| Compound | Space group | Functional | Formation energy per atom [eV/atom] |
|---|---|---|---|
| HgIn2Se3 | Pmma, #51 | r2SCAN+rVV10 | -0.41 |
| NaNdMnWO6 | P2_1, #4 | r2SCAN+U | -2.67 |